{"compound": "lithium gallium diselenide", "space_group": "P-4m2", "method": "PBEsol+D3(BJ)", "electron effective mass m* [m_e]": 0.15}